Simulation summary

compound; space group; case; method; result
Pr₂Zn₃Ge₆; Cmcm; -; DFT-r2SCAN; "density 6.92 g/cm³; energy above competing phases 4 meV/atom; states at Fermi level 0.20 per eV per atom"
Li₄Ge₅O₁₂; P1̄; -; DFT-HSE06; calculated band gap 5.1 eV
beta-HfB₂O₅; -; -; DFT-r2SCAN; energy of the cheapest swap of two unlike atoms 6.02 eV
Cs₃Hg₂MnCl₉; P3̄m1; -; r2SCAN+rVV10; volume 28 Å³/atom
Zr2AlC MAX phase; P63/mmc; -; DFT-r2SCAN; "surface energy of the lowest termination of the easiest face at the C-rich limit 1.92 J/m²; work function of the lowest termination of the easiest face at the C-rich limit 4.51 eV"
CuBe₂GaSe₄; I4̄2m; -; r2SCAN+rVV10; "elongation of the equilibrium shape 1.01; flatness of the equilibrium shape 1; share of the equilibrium shape on its main form of face 64 %; mean surface energy of the equilibrium shape 0.63 J/m²; formation energy of a 5 nm particle -0.627 eV per atom; sphericity of the equilibrium shape 0.91"
ordered CdSe₀.₅S₀.₅; I4̄2d; -; HSE06+D3; "calculated least direct gap 1.85 eV; calculated band gap with spin-orbit coupling 1.77 eV; density 5.35 g/cm³; energy above competing phases 3 meV/atom"
C40 NbSi2; P6222; interstitial Ni; DFT-r2SCAN; "binding energy of one added Ni atom -0.77 eV; volume that one added Ni atom takes up 14.8 Å³; change of the cell's net moment with one Ni atom added 0.00 μB"
MgGa₂SnN₄; Pc; (010) surface plane; DD-RSH-CAM, as a correction to r2SCAN+rVV10; "ionisation energy by DD-RSH-CAM at the most stable face 6.18 eV; electron affinity by DD-RSH-CAM 3.17 eV"
In₄Sb₂S₉; P2₁/m; -; r2SCAN+rVV10; "shear modulus 20 GPa; Young's modulus 49 GPa"
MnAlCl₆; C2; (111̄) surface plane; r2SCAN+rVV10; surface energy 0.2 J/m2
Tm₂OS₂; P2₁/c; -; DFT-r2SCAN; "density 7.58 g/cm³; energy above competing phases 19 meV/atom"
Ta₂S; Pbcm; -; DFT (LDA); net magnetic moment 0.0 μB/atom
LiCu; Fd3̄m; (111) surface plane; DFT-r2SCAN; surface energy 0.7 J/m2
SrMgPt; Pnma; (001) surface plane; DFT-r2SCAN; surface energy 0.8 J/m2
hexagonal antiperovskite Ba₃SbN; -; -; r2SCANh; net magnetic moment 0.0 μB/atom